{"compound": "LaVO3(010) slab", "space_group": "Pnma", "method": "r2SCAN meta-GGA", "remark": "may be polar", "surface energy [J/m²]": 1.53}
{"compound": "LaPdSi2", "space_group": "Cmcm", "method": "isotropic Eliashberg theory in r2SCAN", "superconducting temperature by isotropic Eliashberg theory in r2SCAN, with any correction for spin-orbit coupling [K]": 0.6}
{"compound": "cubic Laves phase CaPt2(331) slab", "method": "r2SCAN meta-GGA", "surface energy [J/m²]": 1.44}
{"compound": "Cd3Te2S", "space_group": "P3m1", "method": "r2SCAN meta-GGA", "computed Kane energy of the transition across the least direct gap [eV]": 2.35}
{"compound": "InAsO3", "space_group": "R3m", "method": "r2SCAN+rVV10", "computed band gap [eV]": 3.52}
{"compound": "BaPd2Sn", "space_group": "Pmmn", "method": "r2SCAN meta-GGA", "ratio of the second-greatest to the greatest of the three principal plasma energies": 0.87, "share of sunlight that a flat surface absorbs [%]": 43, "transmittance of daylight through a film 200 nm thick [%]": 0.00, "plasmonic quality −ε1/ε2 at 555 nm": 0.36, "reflectance at 555 nm [%]": 54, "contrast of the reflectance between polarisations at 555 nm [points]": 14}
{"compound": "LaPd3S4", "space_group": "Pm-3n", "method": "linear response in r2SCAN", "electron-phonon coupling λ in r2SCAN": 0.44}
{"compound": "Sc2CoCuSn2", "space_group": "Pmc21", "method": "DFT (PBEsol)", "magnetic moment [μB per atom]": 0.00}
{"compound": "FeTi2O5", "space_group": "Cmcm", "method": "r2SCAN meta-GGA", "density [g/cm³]": 4.20, "energy above competing phases [meV/atom]": 17, "cohesive energy [eV/atom]": 6.35}
{"compound": "Y2ThNi", "space_group": "Pnma", "method": "r2SCAN meta-GGA", "magnetic moment [μB per atom]": 0.21}
{"compound": "Sc4SbS3", "space_group": "P63/mmc", "system": "(10-16) surface", "method": "r2SCAN+rVV10", "work function [eV]": 3.62}
{"compound": "columbite CdNb2O6", "method": "HSE06 hybrid DFT", "volume [Å³ per atom]": 12.2}